DFT results

DFT-r2SCAN predicts that an O atom (bonded to 4 Zn; 3.20 Å from the defect) at an O vacancy (charge 0; the missing O was bonded to 1 Ga and 3 Zn; nearest metals Zn at 1.6 Å, Ga at 1.6 Å, Zn at 2.4 Å, Zn at 2.4 Å and Ga at 3.2 Å) in amorphous ternary oxide containing gallium and zinc in a mole ratio of 1 to 5 (remark: such values missed their lab check; a learned potential made the glass) has a C_Q (e²qQ/h) of ¹⁷O of -1.95 MHz and a quadrupolar asymmetry parameter ηQ of 0.64.
ωB97X-D3(BJ) predicts that the transition state of the gas-phase abstraction Ti(CH3)2Cp2 + Cl → Ti(CH2)(CH3)Cp2 + HCl (doublet pathway) has a bond-breaking C···H distance of 1.41 Å, a Mayer bond order (MBO) of the C–H bond being broken of 0.39, a forming Cl–H bond length of 1.49 Å and a Mayer bond order between the bond-forming Cl and H atoms of 0.58.
ωB97M-V//ωB97X-D3(BJ) gives the gas-phase dissociation SiMe2(NiPr2)⁺ → SiMe2 + NiPr2⁺ (rearranged) (remark: not checked against measurements) a dissociation energy at 0 K of 2.17 eV.
r²SCAN+rVV10 gives the band of the C-O stretch of O bonded to C and Mo (one mode per cell) at the reacting site after the step W(CO)6 → W(CO)5* + CO* on adsorbate-free Mo(110) (cell covering 1.1 square nanometres) (remark: such values missed their lab check in r2SCAN+rVV10; the product may have lower forms) a harm. freq. of 1277 1/cm.
DFT-r2SCAN predicts that substitutional S (S(Ru)) in ruthenium in P6₃/mmc, No. 194 (supercell with 96 lattice sites) has a middle eigenvalue of the elastic dipole Pij of 1.9 eV and a highest eigenvalue of the force-dipole tensor of 5.2 eV.
RPBE predicts that diffusion of S along the Ru(0001)–TiN(111) coincidence boundary, TiN being N-terminated (16:13 lattice match, 13.9° rotation, strains of 0.3% and 0.3% in TiN) (remark: the same calculation in r2SCAN missed its lab check; an idealized interface) has an activation energy Q for diffusion parallel to [2-1-10], incl. any defect formation of 2.27 eV, an activation energy Q for diffusion parallel to [01-10], incl. any defect formation of 2.27 eV, an activation energy in the easiest direction minus the bulk value of -0.49 eV and a ΔQ + E_seg for the direction of lowest activation energy, with ΔQ = Qgb − Q_bulk of -2.32 eV.
r²SCAN+rVV10 predicts that one N2 molecule in amorphous-phase GeO₂ (at one cell's bottleneck, in a ring of 7 Ge and 7 O atoms, centred 2.2 Å from the nearest atom of the undisturbed glass, closest contact N to O 2.55 Å) (remark: a learned potential made the glass) has a hop distance over the barrier of 7.3 Å, a largest net host-atom displacement for the hop across the barrier of 0.4 Å, a single-hop migration barrier from the shallower site (coarser settings) of 0.73 eV and a barrier height of that single hop above the lower of its two minima, at coarser numerical settings of 0.78 eV.
HISS predicts that interstitial Si near the interface of HfO2/SiO2 on Si(001) (2.2 Å into the amorphous SiO2 from interface 2, the first interface of SiO2 with HfO2, bonded to 4 O at charge +2, bonded to 2 O at charge 0) (remark: one site in one model; includes a wider rearrangement of the stack; the defect moves or rebonds away from this site; not converged with the cell's size; its depth differs with its charge; the same calculation in HSE06 missed its lab check) has a trap energy ET − EV for the +2/0 transition, referenced to the Si valence band of 1.06 eV.
rev-vdW-DF2 gives AlCl-covered Al-terminated Ni₂Al₃(10-11) (1.21 nm² of surface per periodic cell) (remark: not checked against measurements) a coverage-averaged adsorption energy at 0.8/nm², per adsorbate, negative when stable of -2.21 eV, a coverage-averaged adsorption energy at 5.8/nm², per adsorbate, negative when stable of -2.09 eV, a coverage-averaged adsorption energy at 8.3/nm², per adsorbate, negative when stable of -1.98 eV and a coverage-averaged adsorption energy at 9.9/nm², per adsorbate, negative when stable of -1.87 eV.
DFT-r2SCAN predicts that an O atom (bonded to 1 In and 2 Zn; 3.57 Å from the defect) at an O vacancy holding one H (charge -1; as H on metal; the missing O was bonded to 2 In and 2 Zn; nearest metals Zn at 1.5 Å, In at 1.7 Å, Zn at 2.1 Å, In at 2.5 Å and In at 3.5 Å) in amorphous 2:1:3 indium-gallium-zinc oxide (remark: not checked against measurements; a learned potential made the glass; it may ionize in a larger cell; metals trap two of the electrons, and in HSE06 such forms are almost never as stable as charge +1; without the cell's charged background, about 0.2 eV higher per unit of positive charge; with the core hole its sign may differ) has an initial-state O 1s core-level binding energy shift relative to the O average in the defect-free film of -0.73 eV and an initial-state ΔBE(O 1s) vs. the same atom without the defect of -0.07 eV.
DFT-HSE06 gives a substitutional Pt impurity at the Ti site (Pt(Ti)) in antiferrodistortive strontium titanate (μ_tot(q = +1) = 1 μB, μ_tot(q = 0) = 0 μB) (remark: depends on the cell's size; may include a distortion of the host itself; such values missed their lab check) a ΔE_rel at q = +1, initial geometry q = 0 of 0.78 eV, a S (q = +1, from the q = 0 geometry) of 14, an effective phonon energy ħΩ in charge state +1, along the +1/0 configuration coordinate of 45 meV, a ΔE_rel at q = 0, initial geometry q = +1 of 0.83 eV, a S (q = 0, from the q = +1 geometry) of 14 and an effective phonon energy ħΩ in charge state 0, along the +1/0 configuration coordinate of 48 meV.
r²SCAN + harmonic transition-state theory gives an O vacancy near the interface of HfO2 on Si(001) (2.7 Å into the amorphous HfO2 from interface 1, the upper (001) face of Si against HfO2, total charge +2, reaction: H in the O vacancy + H on a nearby anion → the vacancy + H2) (remark: one path at one site in one model; only H's modes are counted; no tunnelling; not checked against measurements) a H/D KIE for the forward step at 125 °C of 2.4, a H/D KIE for the forward step at 400 °C of 2.0, a kinetic isotope effect on the reverse rate constant, kH/kD, at 125 °C of 1.9 and a kinetic isotope effect on the reverse rate constant, kH/kD, at 400 °C of 1.9.
DFT-r2SCAN predicts that Ru transport along the Σ11 (113)/[1-10] symmetric tilt grain boundary in face-centred cubic Rh (remark: this method missed its lab check; not relaxed in its magnetic state) has an energy difference between the substitutional Ru–vacancy pair on Rh sites and the most stable state of Ru there of 1.53 eV.
DFT-r2SCAN predicts that Ru substituting for Sc at the coincidence interface of Al3Sc(111) with N-terminated WC-type TaN(0001) (substituting on the most open Sc site, one solute atom per 0.87 nm², matched at 1:4 surface cells, rotated by 0°, TaN strained by -1.6% and -1.6%) (remark: not checked against measurements; an idealized interface, with no sites tried inside the TaN) has an E_seg relative to a substitutional site in bulk Al₃Sc (negative if bound) of -0.46 eV.
TASK on r²SCAN geometries gives crystalline InP (F-43m) containing 6.25 Tl_In impurities per hundred In sites (1.2×10²¹ cm⁻³) (periodically repeated neutral impurity, at the pure host's r2SCAN+rVV10 lattice constants, SOC not included) (remark: not checked against measurements) a number of free carriers each dopant contributes to the host bands of 0.00.
RPBE on r²SCAN+rVV10 geometries gives a single Fe adatom on free-standing monolayer h-BN with an H-terminated six-atom ring vacancy (6 rim atoms, one H each) (remark: the same calculation in r2SCAN+rVV10 missed its lab check) an ETS − E_free atom for penetration through the sheet of 0.25 eV and an energy difference between the penetration transition state and an adatom on the pristine sheet, positive if the transition state is higher of 0.11 eV.
ωB97M-V/SMD//B3LYP-D4 gives Al-N bond breaking by HF₂⁻(aq) in AlN modeled as an Al(OH)F(H₂O)-NHAl(OH)₂(H₂O) cluster (explicit solvation by 3 further H2O, 1 mol dm⁻³ etchant, mechanism in which the metal first coordinates the new ligand) (remark: this method missed its lab check; rough, as its top isn't a saddle; the metal has fewer neighbors than in many solids, so may react far more easily than its film; the metal may hold too few waters; ωB97M-V's barriers on metals are below measured ones; forms with a further bridge, which can be much lower, were left out) an activation free energy at 25 °C (largest rise from the reactants or any earlier minimum) of 44.5 kJ mol⁻¹ and a base-10 logarithm of the per-bond Eyring rate in s⁻¹ at 25 °C and an etchant concentration of 1 mol L⁻¹ of 5.0.
r²SCAN+rVV10 gives the band of the Si-H stretch of SiH bonded to three C (5 modes per cell) at the reacting site before the step Si-H* + Hf(NMe2)4 → Si-Hf(NMe2)3* + HNMe2 on 4H-SiC(0001), with one H on each top Si atom (1.0 nm² cell) (remark: not checked against measurements) an integrated IR absorption intensity per cell, polarised along the surface normal of 84 km/mol.
RPBE on rescaled r²SCAN geometries gives OsAl in Pm-3m (remark: not checked against measurements) a bulk Sharvin conductance per unit area in the [110] direction at room temperature of 1.33 ×10¹⁵ S/m².
DD-r²SCAN predicts that a vacancy of Si next to interstitial H in α-quartz SiO2 in P3221 (net spin 0 μB at charge -1 and 1 μB at charge -2) (remark: one charge is never the lowest (negative U)) has an E(−1/−2) - E_VBM of 6.04 eV and an E_CBM - E(−1/−2) of 4.54 eV.
HSE06-D3(BJ) on r²SCAN+rVV10 geometries gives one B atom on free-standing pristine monolayer 1H-WSe2 (where it lands) (remark: bonds of the sheet break open) a M_tot (spin) of 1 μB and a computed band gap at Γ for a periodic sheet of 81 atoms of 0.98 eV.
r²SCAN molecular dynamics predicts that one impact of a neutral 15 eV Ar atom on rearranged amorphous Si₃N₄ with F and NH (impinging normally, impact parameters 1.77 Å (H, 0.7 Å above the top) and 1.30 Å (N, at the top), slab 0 K) (remark: not checked against measurements; one trajectory, not a mean; a learned potential made the glass) has a substrate broken-bond count (final state) of 0.00.
r²SCAN+rVV10 gives hydroxylated α-Al2O3(1-102), with 4.1 terminal OH and 4.1 bridging OH per nm², after adsorbing 3.3 HCl per nm² (simulation cell with a 1.22 nm² cross-section parallel to the surface) (remark: the starting surface has a lower form) an initial-state mean Bader charge of the surface aluminum atoms that go on to bond 1 added Cl of 2.58 e, a Q_Bader (mean, after modification) of surface Al bonded to 1 added Cl of 2.58 e, an initial mean bond distance to back-bonded O neighbours, intact bonds, for surface Al that takes up 1 added Cl of 1.863 Å and a mean Al–O back-bond length after modification, intact back bonds of surface Al bonded to 1 added Cl of 1.913 Å.
DFT-r2SCAN gives ruthenium monosilicide in Pm-3m, No. 221 (constant hydrostatic P = 8 GPa, tension ∥ [111], other σij relaxed, σ and ε referenced to the state under P alone) (remark: past the first instability in r2SCAN) a ΔV/V0 at 25% tensile strain of 9.7 %, a ΔV/V0 at 27.5% tensile strain of 10.6 %, a ΔV/V0 at 30% tensile strain of 11.5 % and a ΔV/V0 at 32.5% tensile strain of 12.3 %.
PBEsol ΔSCF on r²SCAN+rVV10 geometries gives an N atom (bonded to 2 C and Si, and to Ge of the surface; one of 2 alike) of intact adsorbed SiH(NMe2)3 on clean Ge(100)-p(2×2) with buckled dimers (areal coverage of 0.78 per square nanometer) (remark: not checked against measurements) a N 1s CLS (ref.: N bonded to 2 C and Si in SiH(NMe2)3 gas) of 1.19 eV.
DFT-r2SCAN gives an O atom (neighbours Ga at 1.83 Å (which has 4 O), Ga at 1.88 Å (4 O), Zn at 2.03 Å (4 O)) in amorphous 1:3:2 indium-gallium-zinc oxide (melt-quench model no. 6, without defects) (remark: not checked against measurements; a learned potential made the glass) an initial-state O 1s core-level binding energy shift relative to the O average in the defect-free film of 0.07 eV.
DFT-r2SCAN predicts that gallium antimonide in F-43m, No. 216 (under uniaxial compression along [110], all other stress components relaxed) has a lowest normal-mode frequency of a small supercell at 14% compression strain (center-of-mass translations omitted, negative for an unstable mode) of 1.21 THz.
RPBE on r²SCAN geometries gives Sb on N's site in TiN in Fm-3m (remark: not checked against measurements) a solution energy of Sb relative to bulk Sb and N₂ of 9.99 eV.
r²SCAN on HSE06 geometries predicts that a substitutional Cl impurity at the O site next to a substitutional Be impurity at the Ga site (Cl(O)–Be(Ga)) in β-gallium oxide (charge +1, spin 1/2, on the Ga site with 4 O at a mean 1.84 Å and the O site with 3 Ga at a mean 1.91 Å, about C1 symmetry, nucleus: Ga with 4 O at 1.81 to 1.89 Å, 3.16 Å from the atom with the most spin) has a CQ(⁶⁹Ga) of 24.2 MHz and an atomic spin population (Voronoi partitioning) of -0.003 electrons.
DFT-r2SCAN predicts that N-doped antipolar Pbca HfO₂ (3.12% of anion sites) with charge-compensating vacancies on 1.56% of the O sites (sharing the in-plane lattice of the polar phase's (111) film at 0% biaxial strain, in the orientation where its own energy is lowest, Hf₃₂O₆₁N₂ computational cell) (remark: not checked against measurements) has an energy difference from the polar Pca2_1 film, E − E_film(Pca2_1) of -12.9 meV per formula unit.
DFT-r2SCAN predicts that a metal with a share of the trapped electrons at an O vacancy holding one H (charge -1; with two electrons trapped on metals) in amorphous ternary oxide containing gallium and zinc in a mole ratio of 1 to 1 (remark: such values missed their lab check; a learned potential made the glass; some sites may ionize in a larger cell; some sites aren't minima in HSE06; some sites include a lasting rearrangement of the glass) has a site-averaged magnitude of the ⁶⁷Zn NMR quadrupolar coupling C_Q (23 such Zn sites) of 28.1 MHz, a ⁶⁷Zn NMR quadrupolar coupling magnitude abs(C_Q), lowest of 23 Zn sites of 14.1 MHz, a maximum absolute nuclear quadrupole coupling constant C_Q of zinc-67 among 23 sites where that atom is zinc of 54.0 MHz, a spread (1 s.d.) in the absolute value of the nuclear quadrupole coupling constant C_Q of ⁶⁷Zn among 23 sites where the atom is zinc of 10.6 MHz, a ⁶⁷Zn NQCC magnitude abs(C_Q), averaged over the 4 sites where it is bonded to 2 O of 44.5 MHz and a ⁶⁷Zn NQCC magnitude abs(C_Q), averaged over the 18 sites where it is bonded to 3 O of 23.8 MHz.
HSE06 on r²SCAN geometries gives an H atom (neighbours Ga at 1.63 Å (which has 3 O), In at 1.95 Å (4 O); nearest O at 2.55 and 2.70 Å; H at 2.15 Å) at an O vacancy holding two H (charge 0; as two H on metals; the missing O was bonded to 2 In and 2 Ga; nearest metals Ga at 2.0 Å, Ga at 2.0 Å, In at 2.6 Å, In at 2.6 Å and Ga at 3.5 Å) in amorphous In-Ga oxide (In:Ga = 2:1) (remark: such values missed their lab check, which had only other elements; a learned potential made the glass) a ²H quadrupole coupling C_Q (eQV_zz/h) of 0.074 MHz and a quadrupolar asymmetry parameter ηQ of 0.28.